DFT results

At the PBEsol on HSE06 geometries level, the complex formed by a Cu interstitial and N replacing O in α-aluminum oxide (charge +1, spin 1/2, about C1 symmetry, nucleus: Al with 5 O at 1.87 to 1.98 Å and 1 N at 1.99 Å, 3.6 Å from the atom with the most spin) (remark: the isotropic part lacks core polarization) shows an isotropic ²⁷Al hyperfine coupling a of 20.8 MHz and an axial ²⁷Al hyperfine coupling b (A∥ = a + 2b) of 2.42 MHz.
At the hybrid DFT (HSE06) level, the complex formed by a H interstitial and Al replacing Zr in monoclinic zirconium dioxide [P2_1/c] (charge -1, spin 1/2, about C1 symmetry, nucleus: Al with 6 O at 1.88 to 2.10 Å, part of the defect, 4.25 Å from the atom with the most spin) (remark: this charge is never the stable one; the isotropic part lacks core polarization) shows an isotropic ²⁷Al hyperfine coupling a of 0.32 MHz and an axial ²⁷Al hyperfine coupling b (A∥ = a + 2b) of 0.13 MHz.
According to r2SCAN on HSE06 geometries, Al on Ti's site next to a vacancy of O in tetragonal SrTiO3 [I4/mcm] (charge +2, spin 1/2, on the O site with 4 Sr and 2 Ti at a mean 2.49 Å, about C1 symmetry, nucleus: Al with 5 O at 1.78 to 1.85 Å, part of the defect, 1.84 Å from the atom with the most spin) (remark: some of the distortion may be the host's own; the isotropic part lacks core polarization) has an isotropic ²⁷Al hyperfine coupling a of -27.2 MHz and an axial ²⁷Al hyperfine coupling b (A∥ = a + 2b) of -0.74 MHz.
According to hybrid DFT (HSE06), Ga on Al's site next to Hf on Al's site in wurtzite AlN [P63mc] (charge 0, spin 1/2, about C1 symmetry, nucleus: Al with 4 N at 1.87 to 1.89 Å, 3.27 Å from the atom with the most spin) (remark: the isotropic part lacks core polarization) has an isotropic ²⁷Al hyperfine coupling a of 33.7 MHz and an axial ²⁷Al hyperfine coupling b (A∥ = a + 2b) of 1.58 MHz.